DFT results

crystal, symmetry, system, method, remark, result
Cu_4 supported on α-cristobalite SiO2(101) at a surface NH2 coverage of 4.9 nm⁻², -, "lowest-energy isomer identified, without surface reaction", HSE06+D3(BJ)//r2SCAN+rVV10, "the same calculation in r2SCAN+rVV10 missed its lab check; may include a change of the surface itself; the surface is metastable, as it has a lower form; the flat form isn't level", binding energy per atom relative to isolated adatoms (positive = bound) 1.20 eV; binding energy per atom relative to free atoms (positive = bound) 1.92 eV; ΔE of fission into supported clusters of size 2 and 2 0.89 eV
AlN, P63mc, "wurtzite structure, under a constant hydrostatic tension of 2 GPa, in tension along [0001], other stresses relaxed, stress and strain counted from the hydrostatic state", DFT-r2SCAN, -, transverse strain perpendicular to the loading direction and to [2-1-10] at 15% tensile strain -1.2 %; transverse strain perpendicular to the loading direction and to [2-1-10] at 16.2% tensile strain -1.1 %; transverse strain perpendicular to the loading direction and to [2-1-10] at 17.5% tensile strain -1.1 %
rock-salt Al0.67Sc0.33N doped with 33.3 at.% Ga (cation basis), -, "zero stress, one Sc16Al16Ga16N48 special quasirandom structure (SQS)", r2SCAN+rVV10, -, volume/cation 19.39 Å³
gaseous BrF3, -, name: bromine trifluoride, binary-encounter-Bethe (BEB) theory on Hartree-Fock orbitals with an ωB97M-V threshold, not checked against measurements, electron-impact total ionization cross section (TICS) at 15 eV 0.178 Å²; electron-impact total ionization cross section (TICS) at 20 eV 0.791 Å²; electron-impact total ionization cross section (TICS) at 30 eV 2.60 Å²; electron-impact total ionization cross section (TICS) at 50 eV 4.69 Å²; electron-impact total ionization cross section (TICS) at 70 eV 5.59 Å²; electron-impact total ionization cross section (TICS) at 100 eV 6.00 Å²
water-solvated GeH(GeH3)2-SiH3, -, "starting species, no attack yet on the dash-marked bond", B3LYP-D4/C-PCM, -, Ge–Si(leaving group) distance 2.389 Å
bare Al(111) surface, -, "reaction RuCp2 → Ru(C5H5)* + C5H5* (dissociative adsorption), surface cell area 1.10 nm²", r2SCAN+rVV10, this method missed its lab check on barriers; a higher saddle may lie on the way, "transition-state energy relative to the adsorbed state 1.23 eV; ΔE_TS with reactants at infinite separation as reference 0.68 eV; barrier for the reverse reaction 2.06 eV; overall reaction barrier, maximum energy rise from any state to a subsequent state 1.23 eV"
gas-phase electron-impact dissociative ionization Li(allyl) + e⁻ → Li⁺ + allyl + 2e⁻, -, -, PBE0-D3(BJ)//ωB97X-D3(BJ), not checked against measurements, thermochemical threshold at 0 K 7.58 eV
"SiH3(NEt2) adsorbed on fluorinated α-Al2O3(0001), with 15.3 bridging F per nm²", -, "molecular adsorbate, areal density 0.73 nm⁻²", rev-vdW-DF2//r2SCAN+rVV10, not checked against measurements, "E_slab+ads − E_slab − E_ads,free -0.36 eV"
a-In–Ga–Zn–O with cation ratio In:Ga:Zn = 3:1:1, -, "Zn atom (neighbours O at 1.91, 1.94 and 2.01 Å; H at 1.70 Å; nearest metal Zn at 2.97 Å; 1.7 Å from the defect) at interstitial H (charge -1; as H on metal; nearest metals Zn at 1.7 Å, In at 1.9 Å, Zn at 2.3 Å, In at 2.7 Å and In at 3.3 Å)", DFT-r2SCAN, such values missed their lab check; a learned potential made the glass; usually not the lowest form at this charge; includes a lasting rearrangement of the glass, ⁶⁷Zn NQCC (C_Q) -20.9 MHz; η_Q 0.85
a-In–Ga–Zn–O with cation ratio In:Ga:Zn = 1:2:1, -, "O atom (of a hydroxyl; neighbours Zn at 1.92 Å (which has 4 O), Zn at 1.99 Å (5 O); H at 0.964 Å; 0.96 Å from the defect) at interstitial H (charge +1; as a hydroxyl; nearest metals Zn at 2.4 Å, Zn at 2.5 Å, Zn at 2.7 Å, Ga at 3.1 Å and Ga at 3.1 Å)", r2SCAN with a full core hole, such values missed their lab check; a learned potential made the glass, "O K-edge onset energy relative to that of the same atom in the defect-free cell 1.03 eV; ΔE_centroid (O K-edge XAS, relative to the same atom without the defect) 0.63 eV"
neutral C atom interacting with a neutral O atom in vacuum, -, "most stable electronic state found, plus sign indicates excess positive charge on the O side", scalar-relativistic r2SCAN, -, μ(R = 0.25 Å) -0.99 D; μ(R = 0.3 Å) -1.26 D; μ(R = 0.35 Å) -2.39 D; μ(R = 0.4 Å) -2.08 D; μ(R = 0.45 Å) 0.65 D; μ(R = 0.5 Å) 1.36 D
gas-phase ion-pair formation e⁻ + Mo(NtBu)2(NH2) → Mo(NtBu)2⁺ + NH2⁻ + e⁻, -, -, B2GP-PLYP-D3(BJ)//ωB97X-D3(BJ), not checked against measurements; spin-contaminated, thermochemical threshold at 0 K 9.96 eV
O vacancy with added N near the amorphous Al2O3/amorphous InGaZnO4 interface, -, "d_int = 0.7 Å (in a-InGaZnO4, from interface #2)", TASK, one site in one model; one charge is only metastable; the glass itself may hold the carrier; includes a wider rearrangement of the stack; an unsure charge correction; the same calculation in HSE06 missed its lab check, +2/+1 trap level above the valence band edge of amorphous InGaZnO4 -0.70 eV
solution equilibrium [Bi(H2O)8]^3+ + C2H3O2^- <=> [Bi(C2H3O2)(H2O)6]^2+ + 2 H2O with water as the solvent, -, "ligand, in any protonation state: acetate", ωB97M-V/SMD//B3LYP-D4 with no outer waters, this method missed its lab check; the method's mean absolute error on like measurements is 8.1 log units, log K for binding at 25 °C 12.3; standard Gibbs free energy of reaction at 25 °C -70.1 kJ mol⁻¹
the reaction Mo(CO)6* → Mo(CO)5* + CO* on Mo(110), -, -, RPBE//rev-vdW-DF2, the top lies below the separated reactants or products, reaction barrier measured from the adsorbed reactant -0.08 eV; transition-state energy relative to the gas-phase reactant -2.14 eV
a shorted capacitor of tetragonal (P4mm) PbTiO3 (001) between Ir-ended IrAl(001) electrodes, -, "17 cation planes thick, ending in TiO2, CsCl-type IrAl strained to fit the film, abrupt single-domain model", r2SCAN+rVV10, "not checked against measurements; the electrode is strained by up to 8.3%; carriers spilled into the film in r2SCAN+rVV10, so barriers and fields reflect a pinned band edge, not the interface", P_z(film center)/P_z(bulk) 86 %